DFT-PBEsol run on (11-20)-oriented Ga₄HgSb₄Te surface (R3m, no. 160), slab thickness = 8.7 Å finished: surface formation energy = 0.44 J/m2
PET-OMat-S (machine-learned potential) run on (111)-oriented Ag₂BPd₆ surface (Fm-3m, no. 225), slab thickness = 13.9 Å finished: surface formation energy = 1.10 J/m2
DFT (r2SCAN) run on (100)-oriented As₃In₄P surface (Pmn2₁, no. 31), slab thickness = 4.3 Å finished: surface formation energy = 0.51 J/m2
HISS run on Sn2OFBr (Cmme), (110) surface, 10.3 Å film (remark: doubtful: it includes the strain energy of another functional's geometry) finished: surface formation energy = 0.06 J/m2
DFT (r2SCAN) run on CoPt2Cu (R-3m), (10-10) surface, 7.8 Å film finished: surface formation energy = 1.95 J/m2
DFT-PBEsol run on (10-10)-oriented Cu₅In surface (P-62m, no. 189), slab thickness = 15.9 Å finished: surface formation energy = 1.71 J/m2
DFT-PBEsol run on (10-10)-oriented CaNi₂ surface (P6₃/mmc, no. 194), slab thickness = 8.6 Å finished: surface formation energy = 1.17 J/m2
hybrid DFT (HSE06) run on HfV2O6 (C2/m), (110) surface, 9.7 Å film finished: surface formation energy = 0.94 J/m2
EAM (force field) run on (10-10)-oriented CoPt surface (P-3m1, no. 164), slab thickness = 6.9 Å finished: surface formation energy = 2.16 J/m2
r2SCAN+SOC run on (001)-oriented A15 Mo surface, slab thickness = 5.6 Å finished: surface formation energy = 3.14 J/m2 [experiment: Mo (phase not stated): mean surface energy 2.63 J/m² (at melting point, in vacuum, zero creep)]
hybrid DFT (HSE06) run on (111)-oriented Ca₂Rh surface (Fm-3m, no. 225), slab thickness = 3.9 Å (remark: doubtful: it includes the strain energy of another functional's geometry) finished: surface formation energy = 0.54 J/m2
HSE12s run on (11-20)-oriented InNZr₂ surface (R-3m, no. 166), slab thickness = 4.9 Å (remark: doubtful: it includes the strain energy of another functional's geometry) finished: surface formation energy = 1.67 J/m2